DFT (r2SCAN) gives a C-for-O substitution (C(O)) in monoclinic hafnia (C relaxed away from the three-coordinate oxygen site, resembling a vacancy–interstitial complex, +4 charge state) a distance of the carbon atom from its nominal lattice position of 1.16 Å. DFT (PBEsol) predicts that randomly distributed Sc vacancies in scandium trialuminide (Al3Sc) [Pm-3m, No. 221] (5.8 defects per 100 lattice sites, i.e. 23% of the Sc sublattice) has a density of states at the Fermi level of 0.32 states/(eV atom). ωB97M-V//ωB97X-D3(BJ) gives the gas-phase dissociative ionization e⁻ + Ta(NEtMe)3 → Ta(NEtMe)2 + NEtMe⁺ (rearranged) + 2 e⁻ (remark: not checked against measurements) a thermodynamic energy threshold E_thr at 0 K of 8.81 eV. r2SCAN+rVV10 gives H/Ir(111) with 11.8 H atoms nm⁻² adsorbed on the originally clean surface (0.76 nm^2 surface supercell) a pre-modification mean Bader charge of surface Ir that becomes bonded to 1 added H of -0.07 e, an avg. Bader partial charge, surface Ir carrying 1 added H, after modification of 0.02 e, a mean Ir–Ir back-bond length before modification, for back bonds that stay intact, surface Ir bonded to 1 of the added H of 2.699 Å and a dbb(Ir–Ir), mean over intact back bonds, after modification, surface Ir bonded to 1 added H of 2.699 Å.